First-principles data

crystal & symmetry & case & theory & remark & result \\
\hline
Ta3Mo5 & Amm2 & - & PET-OMat-S (machine-learned potential) & - & ΔHf -0.1 eV/atom \\
Zr2Sn2PtS10 & P-3m1 & at 1 GPa & PET-OMat-S+D3(BJ) (machine-learned potential) & without LO-TO splitting & top zone-centre optical mode 370 cm-1 \\
Cs4KCuO2Te & P4/mmm & - & r2SCAN+D4 & - & ΔHf -1.2 eV/atom \\
Al4CN2O & I-42m, no. 121 & - & SCAN & - & cell volume per atom 11 Å3/atom \\
BaCaSb & I4/mmm, no. 139 & - & HISS+SOC & - & cell volume per atom 38 Å3/atom \\
Cs2TaOBrCl4 & I4mm, no. 107 & - & WC & - & cell volume per atom 29 Å3/atom \\
ordered GaTe0.125Se0.875 & P3m1, no. 156 & - & B3LYP+SOC & - & calculated band-gap energy 1.4 eV \\
AgBS2 & I-42d, no. 122 & ε_biax = -2% in the (001) plane & LDA & - & calculated smallest valence-to-conduction band gap at the same k-point 2.080 eV \\
Hf4Au4In3Ga & P-43m, no. 215 & - & MACE-MPA-0 (machine-learned potential) & - & B0 103 GPa \\
Ta5Nb2 & R-3m, no. 166 & - & HSE06 & - & calculated band-gap energy 0.0 eV \\
Ta4Mo & R-3m & - & EAM (force field) & without LO-TO splitting & top zone-centre optical mode 186 cm-1 \\
PdNiSi2 & Pmc21, no. 26 & - & PBEsol & - & ΔHf -0.6 eV/atom \\